Computed values

formula & symmetry & case & method & remark & result \\
\hline
zinc-blende GeSi & F-43m & Sb on Ge's site, ordered model, charge +1 & DFT (PBEsol) & - & nearest-neighbor Sb–Si distance (4 Si atoms) 2.57 Å; Sb–Si stretching force constant for the 4 nearest Si neighbors 6.8 eV/Å² \\
diamond-cubic germanium & - & interstitial Au (Au$_\text{i}$), net charge +1 per defect, number density 1 x 10^20/cm^3, scattering by free charge carriers excluded & PBEsol (partly with r²SCAN force constants) + T-matrix and Boltzmann transport & the same calculation in r2SCAN missed its lab check on dopants that give free carriers; the host's gap nearly or wholly closes in this functional; rough, as an atom is too loosely held to be harmonic; sensitive to a small gap between the defect's levels & phonon thermal conductivity k$_{ph}$ at room temperature for a Casimir length of 20 nm 5.11 W m-1 K-1; phonon thermal conductivity k$_{ph}$ at room temperature for a Casimir length of 100 nm 8.38 W m-1 K-1; phonon thermal conductivity k$_{ph}$ at room temperature for a Casimir length of 1000 nm 12.1 W m-1 K-1 \\
oxygen vacancy in low-density amorphous InGaZnO$_{4}$ (4.75 g/cm³) & - & simulation cell of 168 atoms, sample ID 1, Fermi level at the conduction band bottom, energies vs. ½O$_{2}$ & r2SCAN meta-GGA & a learned potential made the glass; not checked against measurements & E$_{form}$,min + E$_{mig}$ (long-range), charge +2 4.01 eV \\
CH$_{3}$NC(CH$_{3}$)(O)NCH$_{3}$* → Me-amd* + O* on the Ru(0001) surface & - & Me-amd: N,N'-dimethylacetamidinate & RPBE//rev-vdW-DF2 & not checked against measurements & reaction energy for separately adsorbed reactants and products -1.37 eV \\